Calculated properties

crystal & space group & case & functional & remark & result \\
\hline
HgZn2S3 & P21 & (110) surface, 7.6 Å film & LDA & doubtful: it includes the strain energy of another functional's geometry & γ_surf 0.45 J/m2 \\
Rh2Cu5 & P-1, no. 2 & neutral missing Rh atom (v_{Rh}), Cu-rich environment, 28 atoms per supercell & PET-MAD-S 1.6 (machine-learned potential) & - & ΔEf 1.30 eV \\
LiSnBr3 & Cmc21, no. 36 & 2D form, thickness 1 layer & vdW-DF2 & - & cleaving energy 0.18 J/m2 \\
Ti6Ru5Ir & Immm & (001) surface, 12.9 Å film & PBEsol & - & electron work function 4.56 eV \\
ZrIr4Sn6(001) surface & I-42m, no. 121 & d_slab = 14.4 Å & PBEsol & - & γ_surf 1.12 J/m2 \\
Zr4S5SeTe2 & Pm, no. 6 & - & r2SCAN+SOC & - & average DOS within approximately ±0.4 eV of the Fermi level 0.142 states/eV per atom \\
wolframite-type GaTaO4 & P2/c & (001) surface, 7.4 Å film & LDA & doubtful: it includes the strain energy of another functional's geometry & γ_surf 1.87 J/m2 \\
AgHg2InSe2S2 & Fmm2, no. 42 & - & SCAN & doubtful: it includes the strain energy of another functional's geometry & enthalpy of mixing ΔH_mix from the I-42m end members AgHg2InS4 and AgHg2InSe4 4.193 meV/atom \\
Ti3VC2P2 & P3m1, no. 156 & - & PBEsol & - & softest optical mode frequency at q = 0 (negative if unstable) 163.1 cm⁻¹ \\
LaAuSTe & Pbcm, no. 57 & As substitutional on S (As_{S}), 1/8 substitution & HSE06 & - & computed largest Eg near the Fermi energy 0.994 eV; computed occupied-unoccupied gap 0.000 eV \\
MoSi & P4/nmm, no. 129 & neutral H at an interstitial site (H_{i}), Mo-rich environment, 32 atoms per supercell & PBEsol & - & ΔEf 0.23 eV \\
cubic RbCdF3 & Pm-3m & In substituting for Cd, 1 in 7 & HSE06 & - & computed largest Eg near the Fermi energy 4.836 eV; computed occupied-unoccupied gap 0.000 eV \\